DFT results

- free pair of neutral manganese and tungsten atoms, lowest electronic state found, relative to the separated-atom limit: scalar-relativistic PBE0 (remark: not checked against measurements; lacks spin-orbit coupling, which matters here) E_int at R = 1 Å 122.4 eV, E_int at R = 1.1 Å 70.90 eV, E_int at R = 1.2 Å 40.53 eV, E_int at R = 1.3 Å 22.53 eV, E_int at R = 1.4 Å 12.19 eV, E_int at R = 1.5 Å 6.477 eV
- free pair of neutral xenon and platinum atoms, lowest electronic state found, relative to the separated-atom limit: scalar-relativistic Hartree-Fock (remark: not checked against measurements; lacks spin-orbit coupling, which matters here) E_int at R = 2 Å 4.590 eV, E_int at R = 2.2 Å 2.065 eV, E_int at R = 2.4 Å 1.204 eV
- an isolated pair of neutral Br and Cs atoms, lowest electronic state found, relative to the separate atoms: scalar-relativistic Hartree-Fock (remark: not checked against measurements) E_int at R = 2.2 Å 2.396 eV, E_int at R = 2.4 Å -0.445 eV, E_int at R = 2.6 Å -1.979 eV
- free pair of neutral hydrogen and niobium atoms, lowest electronic state found, relative to the separated-atom limit: scalar-relativistic CCSD(T) (remark: not checked against measurements) E_int at R = 0.6 Å 63.67 eV, E_int at R = 0.7 Å 37.32 eV, E_int at R = 0.8 Å 22.20 eV, E_int at R = 0.9 Å 13.09 eV, E_int at R = 1 Å 7.334 eV, E_int at R = 1.1 Å 3.582 eV
- an isolated pair of neutral Ba and La atoms, lowest electronic state found, relative to the separate atoms: scalar-relativistic LDA (remark: not checked against measurements) E_int at R = 0.8 Å 783.2 eV, E_int at R = 0.9 Å 500.2 eV, E_int at R = 1 Å 331.9 eV, E_int at R = 1.1 Å 228.7 eV, E_int at R = 1.2 Å 161.4 eV, E_int at R = 1.3 Å 114.8 eV
- free pair of neutral phosphorus and chlorine atoms, lowest electronic state found, relative to the separated-atom limit: scalar-relativistic LDA (remark: not checked against measurements) E_int at R = 1.6 Å -1.238 eV, E_int at R = 1.8 Å -3.825 eV
- free pair of neutral oxygen and titanium atoms, lowest electronic state found, relative to the separated-atom limit: scalar-relativistic PBE0 (remark: not checked against measurements) E_int at R = 0.9 Å 34.46 eV, E_int at R = 1 Å 17.38 eV, E_int at R = 1.1 Å 7.099 eV, E_int at R = 1.2 Å 0.638 eV, E_int at R = 1.3 Å -3.353 eV, E_int at R = 1.4 Å -5.624 eV
- free pair of neutral potassium and manganese atoms, lowest electronic state found, relative to the separated-atom limit: scalar-relativistic ωB97M-V (remark: not checked against measurements) E_int at R = 3 Å 0.235 eV, E_int at R = 3.25 Å 0.019 eV
- free pair of neutral silicon and manganese atoms, lowest electronic state found, relative to the separated-atom limit: scalar-relativistic ωB97M-V (remark: not checked against measurements) E_int at R = 1 Å 60.87 eV, E_int at R = 1.1 Å 38.12 eV, E_int at R = 1.2 Å 24.52 eV, E_int at R = 1.3 Å 15.62 eV, E_int at R = 1.4 Å 9.850 eV, E_int at R = 1.5 Å 6.064 eV
- free pair of neutral hydrogen and strontium atoms, lowest electronic state found, relative to the separated-atom limit: scalar-relativistic MP2 (remark: not checked against measurements) E_int at R = 0.05 Å 7321.0 eV, E_int at R = 0.07 Å 4588.8 eV, E_int at R = 0.1 Å 2695.9 eV, E_int at R = 0.125 Å 1879.6 eV, E_int at R = 0.15 Å 1367.8 eV, E_int at R = 0.2 Å 790.5 eV
- free pair of neutral krypton and lanthanum atoms, lowest electronic state found, relative to the separated-atom limit: scalar-relativistic Hartree-Fock (remark: not checked against measurements) E_int at R = 0.35 Å 7947.3 eV, E_int at R = 0.4 Å 5437.2 eV, E_int at R = 0.45 Å 3868.1 eV, E_int at R = 0.5 Å 2857.4 eV, E_int at R = 0.6 Å 1661.4 eV, E_int at R = 0.7 Å 990.9 eV
- free pair of neutral rhodium and cadmium atoms, lowest electronic state found, relative to the separated-atom limit: scalar-relativistic Hartree-Fock (remark: not checked against measurements) E_int at R = 1.4 Å 46.45 eV, E_int at R = 1.5 Å 31.55 eV, E_int at R = 1.6 Å 21.24 eV, E_int at R = 1.8 Å 9.857 eV, E_int at R = 2 Å 4.351 eV, E_int at R = 2.2 Å 1.812 eV
- free pair of neutral helium and oxygen atoms, lowest electronic state found, relative to the separated-atom limit: scalar-relativistic LDA (remark: not checked against measurements) E_int at R = 1.2 Å 1.373 eV, E_int at R = 1.3 Å 1.527 eV, E_int at R = 1.4 Å 1.035 eV, E_int at R = 1.5 Å 0.632 eV, E_int at R = 1.6 Å 0.371 eV, E_int at R = 1.8 Å 0.101 eV
- free pair of neutral chromium and rhenium atoms, lowest electronic state found, relative to the separated-atom limit: scalar-relativistic MP2 (remark: not checked against measurements; lacks spin-orbit coupling, which matters here; far from CCSD(T), as second order isn't enough) E_int at R = 1.2 Å 34.78 eV, E_int at R = 1.3 Å 14.68 eV, E_int at R = 1.4 Å 2.183 eV, E_int at R = 1.5 Å -5.413 eV
- free pair of neutral hydrogen and tellurium atoms, lowest electronic state found, relative to the separated-atom limit: scalar-relativistic Hartree-Fock (remark: not checked against measurements) E_int at R = 1.2 Å 1.934 eV, E_int at R = 1.3 Å 0.045 eV, E_int at R = 1.4 Å -1.057 eV
- free pair of neutral vanadium and ruthenium atoms, lowest electronic state found, relative to the separated-atom limit: scalar-relativistic ωB97M-V (remark: not checked against measurements) E_int at R = 0.6 Å 953.2 eV, E_int at R = 0.7 Å 526.1 eV, E_int at R = 0.8 Å 292.1 eV, E_int at R = 0.9 Å 166.4 eV, E_int at R = 1 Å 96.21 eV, E_int at R = 1.1 Å 55.18 eV
- free pair of neutral scandium and nickel atoms, lowest electronic state found, relative to the separated-atom limit: scalar-relativistic PBE0 (remark: not checked against measurements) E_int at R = 0.2 Å 10895.4 eV, E_int at R = 0.25 Å 6655.6 eV, E_int at R = 0.3 Å 4263.8 eV, E_int at R = 0.35 Å 2872.2 eV, E_int at R = 0.4 Å 2028.5 eV, E_int at R = 0.45 Å 1480.4 eV
- an isolated pair of neutral Fe and Os atoms, lowest electronic state found, relative to the separate atoms: scalar-relativistic r²SCAN (remark: not checked against measurements; lacks spin-orbit coupling, which matters here) E_int at R = 1.6 Å 2.288 eV, E_int at R = 1.8 Å -1.185 eV, E_int at R = 2 Å -2.657 eV
- an isolated pair of neutral O and Sn atoms, lowest electronic state found, relative to the separate atoms: scalar-relativistic ωB97M-V (remark: not checked against measurements) E_int at R = 1.1 Å 37.99 eV, E_int at R = 1.2 Å 20.29 eV, E_int at R = 1.3 Å 9.037 eV, E_int at R = 1.4 Å 2.139 eV, E_int at R = 1.5 Å -1.907 eV, E_int at R = 1.6 Å -4.118 eV
- free pair of neutral nickel and mercury atoms, lowest electronic state found, relative to the separated-atom limit: scalar-relativistic ωB97M-V (remark: not checked against measurements) E_int at R = 2.4 Å -0.192 eV
- free pair of neutral iron and antimony atoms, lowest electronic state found, relative to the separated-atom limit: scalar-relativistic PBE0 (remark: not checked against measurements) E_int at R = 1.3 Å 43.44 eV, E_int at R = 1.4 Å 28.06 eV, E_int at R = 1.5 Å 17.97 eV, E_int at R = 1.6 Å 11.06 eV, E_int at R = 1.8 Å 3.449 eV, E_int at R = 2 Å 0.146 eV
- an isolated pair of neutral Be and Mg atoms, lowest electronic state found, relative to the separate atoms: scalar-relativistic Hartree-Fock (remark: not checked against measurements) E_int at R = 0.6 Å 102.9 eV, E_int at R = 0.7 Å 63.34 eV, E_int at R = 0.8 Å 41.26 eV, E_int at R = 0.9 Å 28.50 eV, E_int at R = 1 Å 20.73 eV, E_int at R = 1.1 Å 15.69 eV
- an isolated pair of neutral Rb and Te atoms, lowest electronic state found, relative to the separate atoms: scalar-relativistic r²SCAN (remark: not checked against measurements) E_int at R = 0.7 Å 975.6 eV, E_int at R = 0.8 Å 592.9 eV, E_int at R = 0.9 Å 372.8 eV, E_int at R = 1 Å 244.8 eV, E_int at R = 1.1 Å 166.3 eV, E_int at R = 1.2 Å 115.1 eV
- free pair of neutral ruthenium and platinum atoms, lowest electronic state found, relative to the separated-atom limit: scalar-relativistic PBE0 (remark: not checked against measurements; lacks spin-orbit coupling, which matters here) E_int at R = 1.1 Å 150.8 eV, E_int at R = 1.2 Å 91.85 eV, E_int at R = 1.3 Å 55.92 eV, E_int at R = 1.4 Å 33.72 eV, E_int at R = 1.5 Å 19.68 eV, E_int at R = 1.6 Å 10.95 eV